DFT results

CaLa2SnO6 [R3], (11-23) surface | DFT (r2SCAN) | surface energy: 1.09 J/m^2
Mn2Ge3O8 [C2/m], (111) surface | r²SCAN+U | surface energy: 1.03 J/m^2